[optB86b-vdW] monoclinic Ba2Se3Sr4Te3 in C2/m: computed electronic band gap = 1.73 eV
[r²SCAN] cubic Au2MgSc in Fm-3m: DOS within ~0.2 eV of EF = 0.480 states/eV per atom, Fermi velocity averaged over the Fermi surface = 7.890 10⁵ m/s, unscreened plasma energy averaged over polarisation directions = 6.721 eV, directionally averaged resistivity–mean free path product = 9.272 10⁻¹⁶ Ω m²
[optB88-vdW] monoclinic ordered Si0.5Ge0.375Sn0.125 in Pm: computed electronic band gap = 0.00 eV
[HSE] rhombohedral ordered Ga0.5In0.5Bi in R3m: DOS within ~0.2 eV of EF = 0.061 states/eV per atom
[DSH+SOC] monoclinic Cd4Hg2S3Se2Te in C2, at 4 gigapascals: computed lowest direct band-gap energy E_dir = 1.358 eV
[r2SCAN+D3(BJ)] monoclinic As2Se3 in P21/c, +2.25% biaxial strain in the (010) plane: min. optical phonon freq. at Γ (imag. as negative) = 19.37 cm^-1
[r2SCAN+SOC] Fr2ZnF5 in P4/mmm, +2% uniaxial strain along [110]: mean atomic volume = 22.8 Å^3/atom
[DD-r2SCANH] orthorhombic AuBaLaS3 in Cmcm, keeping the BaLaAgS3 lattice: computed lowest direct band-gap energy E_dir = 3.073 eV